[r2SCAN+rVV10] LaInO3(010)–Ni(111) interface (remark: the interface didn't stay intact): interfacial distance = 1.39 Å
[r2SCAN+rVV10] polar orthorhombic hafnia-type HfO2(210)–Nb(110) interface: interfacial distance = 1.49 Å
[r2SCAN+rVV10] Pt(001) on Sr-ended SrZrO3(101) (orthorhombic perovskite structure): interfacial distance = 2.39 Å
[r2SCAN+rVV10] B2O3(01−11)–Ru(0001) interface: interfacial distance = 2.05 Å
[r2SCAN+rVV10] In(101) on TiO2(001) (brookite structure): interfacial distance = 2.15 Å
[r2SCAN+rVV10] BaO(001)–Ir(111) interface: interfacial distance = 2.32 Å
[r2SCAN+rVV10] GaN(11−20)–Cu(111) interface: interfacial distance = 1.98 Å
[r2SCAN+rVV10] CaF2(111)–Y(0001) interface: interfacial distance = 2.30 Å
[r2SCAN+rVV10] YF3(010)–RuAl(110) interface: interfacial distance = 2.04 Å
[r2SCAN+rVV10] PbO(001)–Pt3Sn(111) interface: interfacial distance = 2.60 Å
[r2SCAN+rVV10] Nb2O5(110)–Cu3Au(111) interface: interfacial distance = 2.12 Å
[r2SCAN+rVV10] Cr(110) on Si-ended La2SiO5(010) (X1 oxyorthosilicate structure) (remark: the interface didn't stay intact): interfacial distance = 1.26 Å
[r2SCAN+rVV10] Sn(100) on CdF2(110) (fluorite structure): interfacial distance = 2.19 Å
[r2SCAN+rVV10] InTaO4(010)–Ag(001) interface: interfacial distance = 2.09 Å
[r2SCAN+rVV10] CaF2(111)–Sn(100) interface: interfacial distance = 2.98 Å
[r2SCAN+rVV10] CuAu(101) on Ta2O5(100) (B-type pentoxide structure): interfacial distance = 2.11 Å